DFT results

## LiSrOF (space group Pnma)
r2SCAN meta-GGA results
magnetization M: 0.00 Bohr magnetons per atom

## Sr3Bi2O (space group Pbam)
r2SCAN meta-GGA results
magnetization M: 0.00 Bohr magnetons per atom

## Zr15N16 (space group Pmma)
r2SCAN meta-GGA results
magnetization M: 0.00 Bohr magnetons per atom

## Fe2RuHg (space group P42/mcm)
r2SCAN meta-GGA results
magnetization M: 1.68 Bohr magnetons per atom

## CuAlBO4 (space group Pnma)
r²SCAN+U results
magnetization M: 0.00 Bohr magnetons per atom

## IrB6O12 (space group R-3)
r²SCAN+rVV10 results
magnetization M: 0.00 Bohr magnetons per atom

## Ba3MgAs2F2 (space group P-1)
r2SCAN meta-GGA results
magnetization M: 0.00 Bohr magnetons per atom

## Pb4MgSe5 (space group C2/m)
r²SCAN+rVV10 results
magnetization M: 0.00 Bohr magnetons per atom

## VCoSb (space group Pmm2)
r2SCAN meta-GGA results
magnetization M: 0.33 Bohr magnetons per atom
lab value: VCoSb (C1b, F-43m): saturation moment per atom = 0.06 μB (annealed at 850 C, weak itinerant ferromagnet, static magnetization)

## CrMoO4 (space group P21/c)
r²SCAN+U results
magnetization M: 0.67 Bohr magnetons per atom

## Ti10ON10 (space group P4/mmm)
r2SCAN meta-GGA results
magnetization M: 0.00 Bohr magnetons per atom

## MnV2Se3 (space group P-6m2)
r2SCAN meta-GGA results
magnetization M: 0.00 Bohr magnetons per atom

## LiNi6In13 (space group I-4m2)
r2SCAN meta-GGA results
magnetization M: 0.00 Bohr magnetons per atom

## Zr3Al3N (space group Fd-3m)
r2SCAN meta-GGA results
magnetization M: 0.00 Bohr magnetons per atom

## Zn3Re4Si5O6N10 (space group R3m)
DFT (PBEsol) results
magnetization M: 0.00 Bohr magnetons per atom

## Re7OsAl8Si8 (space group I4mm)
r2SCAN meta-GGA results
magnetization M: 0.00 Bohr magnetons per atom